First-principles data

GeSi3 in P-4m2 | r²SCAN+rVV10 | shear modulus: 66 GPa | Young's modulus of elasticity: 160 GPa
InSn2(PO4)2F5 in P21/c | r2SCAN | shear modulus: 39 GPa | Young's modulus of elasticity: 95 GPa
pyrochlore Lu2Sn2O7 | r2SCAN | shear modulus: 105 GPa | Young's modulus of elasticity: 266 GPa
rhombohedral YHf6Pt7Ge7 in R3, rhombohedral | r2SCAN | shear modulus: 54 GPa | Young's modulus of elasticity: 146 GPa
rhombohedral YTi30C31 in R-3, rhombohedral | r2SCAN | shear modulus: 182 GPa | Young's modulus of elasticity: 442 GPa
triclinic Tl4ZrS4 in P-1, triclinic | r²SCAN+rVV10 | shear modulus: 16 GPa | Young's modulus of elasticity: 41 GPa
MgZn2O3 in P63mc | r2SCAN | shear modulus: 45 GPa | Young's modulus of elasticity: 122 GPa
Sc4Hf2C5 in P2/m | r2SCAN | shear modulus: 105 GPa | Young's modulus of elasticity: 255 GPa
NiPd2Pt2 in P4/mmm | r2SCAN | shear modulus: 79 GPa | Young's modulus of elasticity: 211 GPa
tetragonal KSr3N8 in P4/mmm, tetragonal | r²SCAN+rVV10 | shear modulus: 32 GPa | Young's modulus of elasticity: 81 GPa
trigonal Rb2Sc9Te12 in P-31m, trigonal | r2SCAN | shear modulus: 20 GPa | Young's modulus of elasticity: 49 GPa
orthorhombic CsZr12Ge12Sb8Te4 in Cmmm, orthorhombic | r²SCAN+rVV10 | shear modulus: 43 GPa | Young's modulus of elasticity: 105 GPa
rhombohedral AlVO4 in R-3, rhombohedral | r²SCAN+rVV10 | shear modulus: 45 GPa | Young's modulus of elasticity: 110 GPa
orthorhombic Cu2V2O7 in Cmcm, orthorhombic | r²SCAN+U+rVV10 | shear modulus: 35 GPa | Young's modulus of elasticity: 90 GPa
monoclinic BiO2 in P2/c, monoclinic | r2SCAN | shear modulus: 49 GPa | Young's modulus of elasticity: 127 GPa
triclinic Ba2FeS4 in P-1, triclinic | r²SCAN+rVV10 | shear modulus: 19 GPa | Young's modulus of elasticity: 50 GPa
Ge2Ru3O10 in Cmmm | r2SCAN | shear modulus: 111 GPa | Young's modulus of elasticity: 291 GPa
cubic Ca3SnTe4 in Pm-3m, cubic | r²SCAN+rVV10 | shear modulus: 27 GPa | Young's modulus of elasticity: 66 GPa
hexagonal HoIrSn in P-62m, hexagonal | r2SCAN | shear modulus: 47 GPa | Young's modulus of elasticity: 126 GPa
orthorhombic Ac2NiPdIn in Pmc2_1, orthorhombic | r2SCAN | shear modulus: 22 GPa | Young's modulus of elasticity: 59 GPa
tetragonal BiZr2O2 in I4/mmm, tetragonal | r2SCAN | shear modulus: 72 GPa | Young's modulus of elasticity: 185 GPa
triclinic Zr24AsO47 in P1, triclinic | PBEsol | shear modulus: 89 GPa | Young's modulus of elasticity: 228 GPa
tetragonal Ca4Sb2Te in I-42d, tetragonal | r²SCAN+rVV10 | shear modulus: 27 GPa | Young's modulus of elasticity: 66 GPa
Cu3PSe2S2 in P-421m | r2SCAN | shear modulus: 33 GPa | Young's modulus of elasticity: 86 GPa
monoclinic MgFeGe2O6 in C2/c, monoclinic | r²SCAN+U | shear modulus: 64 GPa | Young's modulus of elasticity: 165 GPa
trigonal TaMoC in P-3m1, trigonal | r2SCAN | shear modulus: 152 GPa | Young's modulus of elasticity: 386 GPa
triclinic CuWO4 | r²SCAN+U | shear modulus: 58 GPa | Young's modulus of elasticity: 149 GPa
CsPr5Ru9Ir3Si10Sb2 in Pmm2 | r2SCAN | shear modulus: 64 GPa | Young's modulus of elasticity: 157 GPa
hexagonal Zr3O in P6_322, hexagonal | r2SCAN | shear modulus: 62 GPa | Young's modulus of elasticity: 162 GPa
trigonal Ac2MgSiN4 in P3_121, trigonal | r²SCAN+rVV10 | shear modulus: 75 GPa | Young's modulus of elasticity: 191 GPa
orthorhombic LiMn2Pt5 in Cmmm, orthorhombic | r2SCAN | shear modulus: 79 GPa | Young's modulus of elasticity: 208 GPa
trigonal NiPt3 in P-3m1, trigonal | r2SCAN | shear modulus: 85 GPa | Young's modulus of elasticity: 229 GPa